DFT results

transition-state theory on HSE06-D3(BJ)//r2SCAN+rVV10 predicts that the reaction O-H* + Ru(tmm)(CO)3 → O-Ru(CO)3(tmm·H)* (Ru(tmm)(CO)3 = tricarbonyl(trimethylenemethane)ruthenium) at a full inhibitor layer of trimethoxy(phenyl)silane (bound by SiPh(OMe)3 + H* → SiC8H11O2* + CH4O; 2.1 per nm²), less one molecule per cell, on a-SiO2 (4.1 OH/nm²) (1.45 nm² supercell, gas pressure 10 Pa) (remark: not checked against measurements; from a constrained structure, not a true saddle; one patch of a glass that a learned potential made; the product can fall back, so it assumes a further step that takes 1 s; the reference layer relaxed to a lower form; the slab has a lower form; with estimated vibrations) has a common logarithm of the net per-site reaction rate in s⁻¹ at 150 °C, competition from other reactions ignored of -12.1, a common logarithm of the net per-site reaction rate in s⁻¹ at 250 °C, competition from other reactions ignored of -10.4 and a common logarithm of the net per-site reaction rate in s⁻¹ at 350 °C, competition from other reactions ignored of -10.7. transition-state theory on ωB97M-V//r2SCAN+rVV10 gives the reaction O-H* + Ru(dmbd)(CO)3 → O-Ru(CO)3(dmbd·H)* (Ru(dmbd)(CO)3 = tricarbonyl(2,3-dimethylbutadiene)ruthenium) on β-Si3N4(0001) with 6.0 OH and 6.0 NH per nm² (1.50 nm² cell, gas at 10 Pa) (remark: r2SCAN+rVV10 missed its lab check on sticking probabilities; the product can fall back, so it assumes a further step that takes 1 s; the saddle may be that of another motion; the slab has a lower form) a common logarithm of the net per-site reaction rate in s⁻¹ at 150 °C, competition from other reactions ignored of -10.6, a common logarithm of the net per-site reaction rate in s⁻¹ at 250 °C, competition from other reactions ignored of -11.5, a common logarithm of the net per-site reaction rate in s⁻¹ at 350 °C, competition from other reactions ignored of -12.0 and a common logarithm of the net per-site reaction rate in s⁻¹ at 450 °C, competition from other reactions ignored of -12.5. transition-state theory on optB88-vdW//r2SCAN+rVV10 gives the reaction [CH3S]* + HfCl4 → Cl* + [CH3S]HfCl3 at a full inhibitor layer of methanethiol (bound by MeSH → CH3S* + ½ H2; 6.3 per nm²) on bare Ru(0001) (1.57 nm² cell, gas at 10 Pa) (remark: not checked against measurements; a higher saddle may lie on the way; from a constrained structure, not a true saddle; the separated products may be too high; with estimated vibrations) a common logarithm of the net per-site reaction rate in s⁻¹ at 150 °C, competition from other reactions ignored of -9.6, a common logarithm of the net per-site reaction rate in s⁻¹ at 250 °C, competition from other reactions ignored of -6.8 and a common logarithm of the net per-site reaction rate in s⁻¹ at 350 °C, competition from other reactions ignored of -4.8.